First-principles data

compound, symmetry, system, method, result, measured
Zr2AlC, R-3m, -, r²SCAN, lattice constant a 3.316 Å; lattice constant c 21.79 Å; density 5.315 g/cm³; mean distance to the nearest neighbour 2.483 Å; shortest distance between two atoms 2.298 Å, Zr2AlC (P63/mmc): density 5.3 g/cm³ (theoretical density from lattice parameters)
Al1 O6 Sc2 V1, R3, -, r²SCAN, lattice constant a 5.129 Å; lattice constant c 13.58 Å, -
Al1 As2 Ga2 P1, C2, -, r²SCAN, lattice constant a 5.603 Å; lattice constant b 16.78 Å; lattice constant c 5.601 Å, -
C2 Mo1 Ta1, P2, -, r²SCAN, lattice constant a 2.846 Å; lattice constant b 5.139 Å; lattice constant c 2.983 Å; density 11.45 g/cm³; mean distance to the nearest neighbour 2.215 Å; mean distance from C to its 6 nearest neighbours 2.231 Å, -
Cd3 Mg3 S1 Se5, Cm, "Ga replacing Cd (site 2 of 3), 1-in-9 replacement", r²SCAN, lattice constant a 15.60 Å; lattice constant b 4.245 Å; lattice constant c 10.11 Å; mean distance from the doped site to its 4 nearest neighbours 2.552 Å; change in volume per atom -0.157 %, -
Ga1 In1 Li2 Se4, I-4, "Pb replacing Ga, 1-in-5 replacement", r²SCAN, lattice constant a 5.952 Å; lattice constant c 11.48 Å; mean distance from the doped site to its 4 nearest neighbours 2.788 Å; change in volume per atom 2.370 %, -
Al4 Ca2 In1 Pt3, P-4m2, -, r²SCAN, lattice constant a 4.233 Å; lattice constant c 10.91 Å, -
B2 PdIn, -, -, r²SCAN, lattice constant a 3.266 Å; density 10.54 g/cm³; mean distance to the nearest neighbour 2.829 Å; mean distance from Pd to its 8 nearest neighbours 2.829 Å, a = 3.25 Å (B2)
Cd4S3Se, C2/m, -, r²SCAN, lattice constant a 12.93 Å; lattice constant b 3.898 Å; lattice constant c 6.756 Å, -
Ge1 Pd9 Zr2, P4/mmm, "Sc replacing Zr, 1-in-4 replacement", r²SCAN, lattice constant a 3.970 Å; lattice constant c 11.83 Å; mean distance from the doped site to its 12 nearest neighbours 2.816 Å; change in volume per atom -0.362 %, -
In2GaAs3, Pm, -, r²SCAN, lattice constant a 7.313 Å; lattice constant b 4.212 Å; lattice constant c 10.32 Å, -
Al1 Fe1 Ge1, I4mm, -, r²SCAN, lattice constant a 3.154 Å; lattice constant c 7.829 Å, -
CaZnSi, P63/mmc, "Sn substituting for Si, 25% Sn", r²SCAN, lattice constant a 4.290 Å; lattice constant c 8.328 Å; mean distance from the doped site to its 3 nearest neighbours 2.477 Å; change in volume per atom 5.106 %, -
CuGe2As3, Cc, -, r²SCAN, lattice constant a 6.844 Å; lattice constant b 11.89 Å; lattice constant c 6.863 Å; density 5.463 g/cm³; mean distance to the nearest neighbour 2.372 Å; β of the conventional cell 109.2 °, -
Ag8 Cu8 O11 P1, C222, -, r²SCAN, lattice constant a 8.471 Å; lattice constant b 10.82 Å; lattice constant c 8.356 Å, -
rhombohedral Ba2BiTaO6, -, "Pd replacing Ta, 1-in-4 replacement", r²SCAN, lattice constant a 6.034 Å; lattice constant c 14.70 Å; mean distance from the doped site to its 6 nearest neighbours 2.071 Å; change in volume per atom -2.106 %, -